Calculated properties

Ca2ZnGa6 in C2/m by r2SCAN -> volume-specific absorption cross-section σ_abs/V of a small sphere in H₂O (400–700 nm) 11 μm²/μm³, volume-specific absorption cross-section σ_abs/V of a small sphere in H₂O (700–1350 nm) 3.6 μm²/μm³
Pd2Pt5Sb in Pbam by r2SCAN -> unscreened intraband plasma energy 3.72 eV, lowest of the three principal unscreened plasma energies 3.34 eV, energy of the lowest plasmon mode 23.67 eV, plasmonic quality factor −ε_1/ε_2 at 633 nm 0.44, percentage of solar radiation absorbed by an opaque slab 32 %, T_vis of a 10 nm film 20 %
MgIn5Sn2 in Pbam by r2SCAN -> plasma energy 7.36 eV, √⟨v_F²⟩ 11.1 ×10⁵ m/s, ρ_0λ product 10.5 ×10⁻¹⁶ Ω m², minimum plasma energy ħω_p 7.07 eV, largest principal plasma frequency 7.66 eV, figure of merit ρλ along the optimal transport axis 9.95 ×10⁻¹⁶ Ω m²
Cs4Ni3F10 in Cmce by r2SCAN+U -> electron effective mass m* 24.00 m₀